* m-hafnium dioxide, (W(Hf) + Y(Hf)) complex, charge -1, spin 1, about C1 symmetry, nucleus: O with 2 Hf at 2.04 to 2.10 Å and 1 W at 2.07 Å, 2.07 Å from the atom with the most spin: r2SCAN on HSE06 geometries (remark: in a test radical the isotropic part was over 25% off the all-electron value) ¹⁷O isotropic hyperfine coupling constant -2.15 MHz, anisotropic part b of the ¹⁷O hyperfine interaction (A∥ = a_iso + 2b) -2.67 MHz
* the gas-phase dissociation Mn(CF3)(CO)4 → Mn(CF3)(CO)3 + CO: ωB97M-V//ωB97X-D3(BJ) (remark: not checked against measurements) bond cleavage energy at 0 K 1.32 eV
* bilayer of GaSe-type GaInSe2 (Se-Ga-In-Se from the bottom) on ZrSe2 sliding from AbC AbbA to AbC BccB stacking, bottom-up stacking notation, uppercase anions, strained into a commensurate 1×1 cell: DFT-LDA (remark: not checked against measurements) peak interlayer shear stress (out of AbC AbbA stacking) 575 MPa
* 4H-SiC in P63mc, vanadium (V, which isn't a vacancy) on Si's site next to a vacancy of Si, on the hexagonal site of Si and the quasi-cubic site of Si, net spin 2 μB at charge -1 and 1 μB at charge -2: HISS (remark: the spin is unsure; a lower electronic state was found; such values missed their lab check) Eem for electron capture at q = -1 (vertical, if radiative) 0.54 eV, vertical electron photoionization energy of the defect in charge state -2 1.46 eV, vertical emission energy for radiative capture of a hole by the defect in charge state -2 2.23 eV, vertical valence-band-to-defect transition energy, initial charge -1 3.14 eV
* non-crystalline Ga-Zn oxide of metal composition Ga:Zn = 2:1, O atom (neighbours Ga at 1.86 Å (which has 4 O), Zn at 2.00 Å (4 O), Zn at 2.01 Å (4 O), Zn at 2.15 Å (4 O)), defect-free, quenched sample 8, rearranged to a lower-energy structure, broadened by 1 eV, energy axis aligned to the experimental ZnO peak: r2SCAN with a full core hole (remark: such values missed their lab check; a learned potential made the glass) O K-edge absorption onset at a cross section of 0.25 Mb 532.82 eV, O K-edge XAS centroid (528–548 eV) 538.46 eV, position of the 1st of 3 absorption peaks at the O K edge 534.4 eV, energy position of oxygen K-edge XANES peak 2 of 3 537.5 eV, O K-edge absorption peak energy (3rd of 3 peaks) 544.4 eV
* quartz (silicon dioxide) in P3₂21, (N(O) + Liᵢ) complex, charge -1, spin 1/2, about C1 symmetry, nucleus: O with 2 Si at 1.60 to 1.66 Å, 1.66 Å from the atom with the most spin: HSE (remark: this charge is never the stable one) principal component of A(¹⁷O) with the smallest absolute value -71.0 MHz, ¹⁷O principal hyperfine coupling constant (middle by magnitude) -71.4 MHz, largest-magnitude principal value of the ¹⁷O hyperfine tensor -80.9 MHz, core correction A1c to the ¹⁷O Fermi-contact hyperfine coupling 0.96 MHz
* 3C-gallium(III) phosphide, (Zn(Ga) + Zn(Ga)) complex, charge -1, spin 1/2, about C2v symmetry, nucleus: Zn with 4 P at 2.35 to 2.39 Å, part of the defect, 2.39 Å from the atom with the most spin, mean of 2 alike: PBEsol on HSE06 geometries (remark: probably depends on the cell's size) ⁶⁷Zn electric quadrupole coupling e²qQ/h 7.99 MHz, integrated spin magnetization in the atom's Voronoi volume 0.028 electrons
* reaction Ru(Me-amd)2(CO)2(g) + Al(C2H5)3(g) → RuAl(s) + 5 C2H4(g) + 4 HCN(g) + 2 CO(g) + 9/2 H2(g), Me-amd: N,N'-dimethylacetamidinate: r2SCAN+rVV10//rev-vdW-DF2 (remark: this method missed its lab check, putting depositions too far uphill) ΔE_elec of reaction 12.36 eV, ΔrG at 200 °C, pi = 1 bar for every gas 1.71 eV, ΔrG at 300 °C, pi = 1 bar for every gas -0.16 eV, ΔrG at 400 °C, pi = 1 bar for every gas -2.03 eV
* hydroxylated α-Al₂O₃(0001) surface with 15.3 bridging OH groups per nm², C atom (in C4H10AlO3; bonded to 3 H and C) of the adsorbed product of the step O-AlEt2* + O3 → O-AlEt(CH2CH2-OOOH)* (earlier: AlEt3 monomer binds at O-H and loses Et as C2H6), adsorption density 0.73 nm⁻²: r2SCAN+rVV10 (remark: the product may have lower forms) smallest bonded C–H distance 1.09 Å, longest C–H bond 1.10 Å, d(C–C) 1.54 Å, height above the topmost non-hydrogen atom of the adsorbate-free surface 3.1 Å
* monoclinic gallia, vanadium substituting for gallium, 1×10²⁰ defects per cm³ on octahedral gallium sites, each of charge +2, ignoring scattering by free electrons and holes: HSE06 (partly with r2SCAN force constants) + T-matrix and Boltzmann transport (remark: the same calculation in r2SCAN missed its lab check on dopants that give free carriers; the defect's scattering is probably a little low; the change in the bonds probably reaches beyond the atoms calculated; the longest shear waves are probably too slow) mode-averaged phonon-defect scattering rate at ν = 1 THz 1.5 ns⁻¹
* HfZrO4 in Pc, C on O's site next to La on Zr's site, an ordered alloy, in its lowest form at each charge: HSE (remark: the supercell may bias an open shell's anisotropy; its two charges lie on unlike sites or axes; not checked against measurements) ε(+1/0) − E_VBM at ΔV/V = -1.5% (hydrostatic) 3.173 eV, ε(+1/0) − E_VBM at ΔV/V = +1.5% (hydrostatic) 3.223 eV, (+1/0) charge transition level above the VBM at -2% biaxial strain in the (001) plane 2.869 eV, ε(+1/0) − E_VBM under [100] uniaxial stress at -1% strain 3.033 eV
* aqueous cleavage of the Sn-O bond of Sn(CH3)(OH)2-OSn(OH)2CH3 (a cluster model of a tin-oxo resist) by water (helped by NH3), hydrolysis reaction, 3 additional explicit waters, etchant concentration 1 mol/L: LC-ωPBE-D3(BJ)/SMD//B3LYP-D4 (remark: this method missed its lab check; the metal has fewer neighbors than in many solids, so may react far more easily than its film; the metal may hold too few waters; ωB97M-V's barriers on metals are below measured ones; forms with a further bridge, which can be much lower, were left out) free energy of activation ΔG_act (25 °C, max. rise from reactants or any prior minimum) 36.6 kJ mol⁻¹, log10(k_Eyring/s⁻¹) per bond at 25 °C with 1 mol/L etchant 6.4
* Ru(101̄0) surface carrying 17.4 adsorbed bromine atoms per nm², with no termination before adsorption, reaction Br(g) → Br(surface), 0.92 nm^2 surface supercell: r2SCAN+rVV10 (remark: this method missed its lab check; a lower structure may exist; a rebuilt layer, which a real surface needn't reach; its electronic state is in doubt; r2SCAN+rVV10's magnetism here may be an artefact) ΔEr averaged over coverage from 0 to this value -2.53 eV
* dissociation of adsorbed Si₂H₆ into SiH₃SiH₂* and H* on Si-terminated MoSi₂(112) (tetragonal phase) bearing 9.7 CO per nm², cell cross-section 1.24 nm^2: rev-vdW-DF2 (remark: the layer has a lower arrangement that the search missed; the surface itself rearranges; the layer rearranges into a higher form than its reference, and a lower one may exist; may include a further rebuilding of the surface; a lower path may have been missed) r(Si···H) of the scissile bond in the transition structure 1.71 Å, absolute value of the transition-state imaginary frequency, frozen slab 104 cm-1, Bader charge on the adsorbate in the transition state (net) -0.02 e, ΔE_ZPE‡ for the forward reaction -0.05 eV
* H-terminated Si(100)-(2×1) (one H per dimer atom), band of the skeletal bend at N bonded to two C and Si (mixed with the motion of the slab's own bonds; one mode per cell) at the reacting site after the step Si-H* + Hf(NEtMe)4 → Si-NEtMe* + HfH(NEtMe)3, supercell cross-section 1.2 nm²: GGA-PBEsol (remark: not checked against measurements; the product may have lower forms; less sure, as it couples to atoms that were held) IR intensity per cell with the field normal to the surface 0.4 km/mol
* beta-trisilicon tetranitride in P6₃/m, (Ti(Si) + V(N)) complex, minimum-energy configuration at every charge state: r²SCAN (remark: not checked against measurements) lowest principal elastic dipole moment at charge +1 and EF = Ev (positive sign: defect expands the lattice) -4.0 eV, middle principal elastic dipole moment at charge +1, Fermi level at VBM (sign convention: positive expands the crystal) 3.2 eV, largest principal value of the elastic dipole tensor in charge state +1 with the Fermi level at the VBM (positive for lattice expansion) 5.7 eV
* monoclinic zirconium oxide in P2₁/c, (Mg(Zr) + Nb(Zr)) complex, charge -2, spin 1/2, about C1 symmetry, nucleus: O with 1 Zr at 1.98 Å, 1 Nb at 1.99 Å and 1 Mg at 2.16 Å, 1.99 Å from the atom with the most spin: HSE (remark: the sign means little, as η is near 1) oxygen-17 quadrupole coupling constant (QCC) -1.68 MHz, nuclear quadrupole coupling asymmetry η 0.99
* Ni on Mo's site beside a vacancy of S in free-standing monolayer 2H-MoS2: rev-vdW-DF2 (remark: not checked against measurements) formation energy when neutral (from fcc Ni, bcc Mo and α-S) 5.49 eV
* AlN(101̄0) terminated by Al–NH₂ and N–H groups (one per surface Al and N, respectively), reaction N-AlMe(OiPr)* + NH2 → N-Al(OiPr)(CH2)* + NH3 (hydrogen abstraction by a radical; following N-H* + AlMe2(OiPr) → N-AlMe(OiPr)* + CH4; the grafted Al is bonded to one N and one NH2 of the surface), slab area 0.93 nm² per cell: r2SCAN+rVV10 (remark: not checked against measurements) activation energy Ea measured from the adsorbed state 0.36 eV
* non-crystalline In-Ga oxide of metal composition In:Ga = 1:5, Ga atom (bonded to 5 O; 3.57 Å from the defect) at an O vacancy (charge +2; the missing O was bonded to 1 In and 2 Ga; nearest metals Ga at 2.5 Å, In at 2.7 Å, In at 3.4 Å, Ga at 3.6 Å and Ga at 3.7 Å): LAK on r2SCAN geometries (remark: such values missed their lab check; a learned potential made the glass; includes a lasting rearrangement of the glass) ⁷¹Ga C_Q 11.2 MHz
* pristine Mo(110) slab, band of the C-H stretch of CH3 bonded to C (the lower in wavenumber of 2 such; one mode per cell) at the reacting site after the step ZnEt2 → ZnEt* + Et*, supercell cross-section 1.1 nm²: rev-vdW-DF2 (remark: such values missed their lab check in r2SCAN+rVV10; the product may have lower forms) harm. freq. 2272 cm-1
* monoclinic indium gallium zinc oxide in P2/m, (Al(Ga) + V(Ga)) complex, cation-ordered structure, total magnetic moment 1 μB for q = -2 and 0 μB for q = -3, metastable configuration at q = -3: r²SCAN (remark: this method missed its lab check) (-2/-3) thermodynamic transition level above the valence band edge 1.00 eV, (-2/-3) thermodynamic transition level below the conduction band edge 0.79 eV
* protonolysis reaction Sn(NH₂)₃Cl(g) + NH₃(g) → Sn(NH₂)₄(g) + HCl(g): ωB97M-V//ωB97X-D3(BJ) reaction enthalpy ΔHr (298 K) 92.5 kJ mol⁻¹, ΔrG(100 °C, 1 bar) 97.9 kJ mol⁻¹, ΔrG(200 °C, 1 bar) 98.5 kJ mol⁻¹, ΔrG(300 °C, 1 bar) 98.9 kJ mol⁻¹, ΔrG(400 °C, 1 bar) 99.1 kJ mol⁻¹
* extra iridium atom in organosilicate glass (SiCOH) with one methyl group per three Si, charge state +1, EF at midgap, averaged over the lowest-energy site of each cell: DD-PBE0 on r2SCAN geometries (remark: not checked against measurements; the glass is a bond-switching model) E_sol (ref. free Ir atom) -1.75 eV